interstitial N at the coincidence interface of C54 TiSi2(001) with N-terminated TiN(111) (area per solute 1.38 nm², commensurate at 7:19 surface cells, twist angle of 4.2°, in-plane strains of -3.1% and -3.6% in TiN, lattice axes labelled a < b < c) was studied in PBEsol (remark: not checked against measurements; an idealized interface, with no sites tried inside the TiN), where its lowest segregation energy relative to an interstitial site in bulk TiSi₂ (negative = favored) equals -1.71 eV.